Calculated properties

compound  case  functional  remark  specific resistance, ↑ spin channel only [fΩ m²]  spin-down resistance-area product [fΩ m²]
Mn substituting for Si at the (101) twin boundary in C54 TiSi2  2.49 solute atoms per nm², with a the shortest axis and c the longest  r2SCAN + Landauer transport  this method missed its lab check on pure metals' clean boundaries; what a magnetic solute adds depends strongly on the functional; may not be converged  1.83  3.52
nickel on the Al sublattice at the Σ3 (111)[1-10] symmetric tilt grain boundary in RuAl with the CsCl structure  GB solute coverage = 1.62 atoms nm⁻²  LDA + Landauer transport  the same calculation in r2SCAN missed its lab check on pure metals' clean boundaries; may not be converged; its magnetic state is unsure  3.49  3.49
L1₂ Al3Sc Σ11 (113)[1-10] symmetric tilt grain boundary with Mn replacing Sc  GB solute coverage = 0.9 atoms nm⁻²  r2SCAN + Landauer transport  this method missed its lab check on pure metals' clean boundaries; what a magnetic solute adds depends strongly on the functional; may not be converged  3.37  3.39
L10 TiAl(101) / 7 atomic planes of N-terminated rock-salt TiN(111) / L10 TiAl(101) junction  stacked bottom to top, 2:4:2 surface unit cells, max. strain 4%, parallel close-packed directions, aligned electrodes  PBEsol + Landauer transport  the same calculation in r2SCAN missed its lab check on sharp joins of pure metals; an idealized interface; its magnetic state is unsure  4.12  4.11
Mn at the Σ3(112)[1-10] symmetric tilt GB in fcc Ir  substitutional (Ir replaced), solute loading 2.76 atoms per nm²  r2SCAN + Landauer transport  this method missed its lab check on pure metals' clean boundaries; what a magnetic solute adds depends strongly on the functional; may not be converged  1.37  1.47
Mn dopant at a twin boundary on the (21-31) plane of hcp ruthenium  substitutional (Ru replaced), solute loading 3.21 atoms per nm²  LDA + Landauer transport  the same calculation in r2SCAN missed its lab check on pure metals' clean boundaries; the functionals differ widely on the added resistance; what a magnetic solute adds depends strongly on the functional; may not be converged  1.54  1.65
Co at the Σ3 (112)[1-10] symmetric tilt grain boundary in fcc Rh  substituting for Rh, 2.83 solute atoms per nm²  r2SCAN + Landauer transport  this method missed its lab check on pure metals' clean boundaries; the functionals differ widely on the added resistance; what a magnetic solute adds depends strongly on the functional; may not be converged  0.842  0.883
Ti-decorated Σ17 (410)[001] symmetric tilt GB in face-centred cubic Cu  substitutional (Cu replaced), solute loading 1.26 atoms per nm²  PBEsol + Landauer transport  the same calculation in r2SCAN missed its lab check on pure metals' clean boundaries; what a magnetic solute adds depends strongly on the functional; the functionals differ on the solute's moment; may not be converged; its magnetic state is unsure  0.587  0.587